an O vacancy with 2 neighboring O replaced by 2 N, near the a-SiO2/a-InGaZnO4 interface (3.3 Å deep in a-InGaZnO4, measured from interface 1) was studied in TASK (remark: one site in one model; shallow levels aren't counted; includes a wider rearrangement of the stack; a more oxidized form may be more stable), where its stable charge with the Fermi level at the VBM of amorphous InGaZnO4 equals 6 e and its stable charge with the Fermi level at the CBM of amorphous InGaZnO4 equals 0.00 e.